Calculated properties

* rock salt PbSe, tantalum interstitial: r²SCAN+rVV10 Bader charge on Ta for defect charge state q = +5 1.77 e, Bader charge on Ta for defect charge state q = +4 1.65 e